Simulation summary

La2TeS2 (Immm)
functional: r2SCAN+rVV10
highest phonon frequency: 325 cm-1
highest longitudinal phonon frequency at gamma: 325 cm-1
mean phonon frequency: 146 cm-1
Debye temperature of the mean phonon frequency: 279 K
widest phonon gap: 9 cm-1
zero point energy: 27.1 meV/atom

tetragonal ZnGaAlTe₄ (I-4)
functional: r2SCAN+rVV10
highest phonon frequency: 334 cm-1
highest longitudinal phonon frequency at gamma: 334 cm-1
mean phonon frequency: 144 cm-1
Debye temperature of the mean phonon frequency: 277 K
widest phonon gap: 86 cm-1
zero point energy: 26.9 meV/atom

triclinic Ba₃(PSe₄)(PO₄) (P-1)
functional: DFT-r2SCAN
highest phonon frequency: 1083 cm-1
highest longitudinal phonon frequency at gamma: 1083 cm-1
mean phonon frequency: 279 cm-1
Debye temperature of the mean phonon frequency: 536 K
widest phonon gap: 336 cm-1
zero point energy: 51.9 meV/atom

ZrGe (Pnma)
functional: DFT-r2SCAN
highest phonon frequency: 256 cm-1
mean phonon frequency: 178 cm-1
Debye temperature of the mean phonon frequency: 341 K
widest phonon gap: 0 cm-1
zero point energy: 33.0 meV/atom
isochoric specific heat at 298 K: 0.285 J/(g K)

cubic MoSI (F-43m)
functional: DFT-r2SCAN
highest phonon frequency: 454 cm-1
highest longitudinal phonon frequency at gamma: 452 cm-1
mean phonon frequency: 217 cm-1
Debye temperature of the mean phonon frequency: 416 K
widest phonon gap: 57 cm-1
zero point energy: 40.3 meV/atom

Li4SeO5 (C2/c)
functional: DFT-r2SCAN
highest phonon frequency: 830 cm-1
highest longitudinal phonon frequency at gamma: 830 cm-1
mean phonon frequency: 429 cm-1
Debye temperature of the mean phonon frequency: 823 K
widest phonon gap: 15 cm-1
zero point energy: 79.8 meV/atom

triclinic Sm₂Zn(SO₄)₂(TeO₃)₂ (P-1)
functional: DFT-r2SCAN
highest phonon frequency: 1228 cm-1
highest longitudinal phonon frequency at gamma: 1228 cm-1
mean phonon frequency: 419 cm-1
Debye temperature of the mean phonon frequency: 805 K
widest phonon gap: 198 cm-1
zero point energy: 78.0 meV/atom

tetragonal CmTeCl (P4/nmm)
functional: r2SCAN+rVV10
remark: may be too low, without LO-TO splitting
highest phonon frequency: 281 cm-1

tetragonal HgZnS₂ (I-42d)
functional: DFT-r2SCAN
highest phonon frequency: 330 cm-1
highest longitudinal phonon frequency at gamma: 330 cm-1
mean phonon frequency: 179 cm-1
Debye temperature of the mean phonon frequency: 343 K
widest phonon gap: 43 cm-1
zero point energy: 33.3 meV/atom

BaCdO2 (Pnma)
functional: DFT-r2SCAN
highest phonon frequency: 484 cm-1
mean phonon frequency: 212 cm-1
Debye temperature of the mean phonon frequency: 406 K
widest phonon gap: 16 cm-1
zero point energy: 39.4 meV/atom
isochoric specific heat at 298 K: 0.318 J/(g K)

YSi3N5 (P212121)
functional: DFT-r2SCAN
highest phonon frequency: 1247 cm-1
highest longitudinal phonon frequency at gamma: 1247 cm-1
mean phonon frequency: 547 cm-1
Debye temperature of the mean phonon frequency: 1049 K
widest phonon gap: 69 cm-1
zero point energy: 101.7 meV/atom

tetragonal Pd₄Se (P-42₁c)
functional: DFT-r2SCAN
highest phonon frequency: 221 cm-1
mean phonon frequency: 129 cm-1
Debye temperature of the mean phonon frequency: 248 K
widest phonon gap: 28 cm-1
zero point energy: 24.0 meV/atom
isochoric specific heat at 298 K: 0.238 J/(g K)